crystal; space group; case; theory; remark; result
TlLa2AlTa2O10; #15; -; r2SCAN meta-GGA; -; "ρ 7.76 g/cm³; cohesive energy E_c 6.82 eV/atom"
ScTcC2; #160; -; r2SCAN meta-GGA; -; "modulus of rigidity 174 GPa; Young's modulus (Y) 427 GPa"
cadmium titanate; #161; H at an interstitial site; the study of a defect (r2SCAN, against HSE06's band edges); -; ΔH_f of the defect at E_F = E_VBM + E_g/2 in its most favorable growth limit 0.43 eV
BaMo6O12; #148; -; HSE06 hybrid DFT; -; calculated smallest direct gap 2.53 eV
ordered W0.5Mo0.5O3; #4; -; r2SCAN+U; -; "modulus of rigidity 45 GPa; Young's modulus (Y) 101 GPa"
Na2Sc6S9; P-31m; -; r2SCAN meta-GGA; -; magnetic moment per atom 0.00 μB per atom
Ac3AsS3; R3c; -; HSE06 hybrid DFT; -; "calculated smallest direct gap 1.77 eV; calculated band gap with SOC 1.68 eV"
Be3Ge2SiAs6; #43; -; r2SCAN meta-GGA; -; formation energy per atom -0.26 eV/atom
CaCu2Si2; #139; (103) face; r2SCAN meta-GGA; -; surface energy σ 1.19 J m-2
Ba2Pb4(OH)2S5; #166; -; vdW-DF3-opt2; -; magnetic moment per atom 0.00 μB per atom
RbHf2S4; #11; -; r2SCAN meta-GGA; -; magnetic moment per atom 0.00 μB per atom
PdV2O6; #55; no spin; r2SCAN+U+rVV10; -; ρ 4.34 g/cm³
Li2CaMgAl2N4; #7; -; an estimate of Ce³⁺'s light (r2SCAN+U ΔSCF and a learned potential's force constants); -; "predicted Stokes shift ΔS of the Ce³⁺ activator 0.21 eV; estimated bandwidth of each component of the Ce³⁺ emission doublet at room temperature 202 meV"
NaAlSi; #129; -; r2SCAN meta-GGA; -; "ρ 2.10 g/cm³; energy relative to the most stable decomposition products -102 meV per atom; cohesive energy E_c 3.26 eV/atom; N(E_F) 0.13 per eV per atom"
Cu3POSe3; #8; -; HSE06 hybrid DFT; -; magnetic moment per atom 0.00 μB per atom
K6SrSi4O12; #12; -; r2SCAN meta-GGA; -; calculated E_g 4.59 eV
Bi8Cu7RuO8Se8; #115; -; r2SCAN meta-GGA; -; atomic volume 17.5 Å³ per atom
Ho2SiO4Te; #57; -; r2SCAN meta-GGA; -; "modulus of rigidity 62 GPa; Young's modulus (Y) 159 GPa"
Cr3Fe; P4/mmm; -; r2SCAN meta-GGA; -; "modulus of rigidity 118 GPa; Young's modulus (Y) 267 GPa"
orthorhombic lanthanum rhodate; -; (111) face; DFT (PBEsol); may be polar; surface energy σ 1.57 J m-2
RbBaTaNb4O9; #99; -; r2SCAN meta-GGA; -; "modulus of rigidity 119 GPa; Young's modulus (Y) 297 GPa"
ZrTa2O7; #52; H at an interstitial site; the study of a defect (r2SCAN, against HSE06's band edges); -; ΔH_f of the defect at E_F = E_VBM + E_g/2 in its most favorable growth limit -0.19 eV
Pt2PbBi; #187; -; r2SCAN+rVV10; -; magnetic moment per atom 0.00 μB per atom
ZrCuGe; #62; -; DFT (PBEsol); -; "modulus of rigidity 80 GPa; Young's modulus (Y) 204 GPa"